Computed values

InP (F-43m), in hydrostatic tension by RPBE (remark: not checked against measurements) => σ_ideal in hydrostatic tension (true stress, first peak) 7.95 GPa, mean linear engineering strain at peak stress 14 %